First-principles data

Mg₆Sr₂Si₃ (P6̄2m, #189) by r2SCAN → bulk modulus 45 GPa
ZnCuRhMg (Pmmm, #47) by r2SCAN → bulk modulus 132 GPa
VAsO₂ (C2/m, #12) by r2SCAN+U → bulk modulus 135 GPa
Rh₂TaTi (P4/mmm, #123) by r2SCAN → bulk modulus 234 GPa
Y2Rh3PtGe4 (P-4m2) by r2SCAN → bulk modulus 153 GPa
PdSrSi₃ (I4mm, #107) by r2SCAN → bulk modulus 93 GPa
Dy₂OS₂ (Pnma, #62) by r2SCAN → bulk modulus 87 GPa
IrRh₆Ta (P4/mmm, #123) by r2SCAN → bulk modulus 293 GPa
Sn₁₂CaCs₁₀ (I4̄3m, #217) by r2SCAN → bulk modulus 16 GPa
Zr3PdC (Cmcm) by r2SCAN → bulk modulus 149 GPa
CrAl₂O₅ (C2/c, #15) by r2SCAN+U → bulk modulus 231 GPa
Sc3ZrP4 (Cmmm) by r2SCAN → bulk modulus 113 GPa
AlAg₅Mg₄ (P4/mmm, #123) by r2SCAN → bulk modulus 77 GPa
Bi₂Sn₆Ru (P6̄2m, #189) by r2SCAN+rVV10 → bulk modulus 61 GPa
AlPd₃Y₃ (Cmcm, #63) by r2SCAN → bulk modulus 93 GPa
ZnPd₆Ba₂Ge (C2/m, #12) by r2SCAN → bulk modulus 77 GPa